ωB97M-V/SMD//B3LYP-D4 gives the aqueous cleavage of the Ge-O bond of Ge(OH)3-OGeH3 (a cluster model of GeO2) by H2O2 (keeping its O-O bond) (3 further explicit waters, etchant at 1 mol/L, associative path) (remark: this method missed its lab check) a free energy of activation ΔG_act (25 °C, max. rise from reactants or any prior minimum) of 55.4 kJ mol⁻¹, a decadic logarithm of the Eyring–Polanyi rate per bond in s⁻¹ at 25 °C with etchant at 1 mol dm⁻³ of 3.1 and a per-bond log_10(k_TST/L mol⁻¹ s⁻¹) at 25 °C in the dilute limit of 3.1.
PBE0-D3(BJ)/SMD//B3LYP-D4 gives the aqueous oxidation of the Ga-P bond of Ga(OH)2(H2O)-PH2 (a cluster model of GaP) by H2O2 (3 further explicit waters, etchant at 1 mol/L, multistep oxidation) (remark: this method missed its lab check; the metal has fewer neighbors than in many solids, so may react far more easily than its film; the metal may hold too few waters; ωB97M-V's barriers on metals are below measured ones) a free energy of activation ΔG_act (25 °C, max. rise from reactants or any prior minimum) of 101.4 kJ mol⁻¹ and a decadic logarithm of the Eyring–Polanyi rate per bond in s⁻¹ at 25 °C with etchant at 1 mol dm⁻³ of -5.0.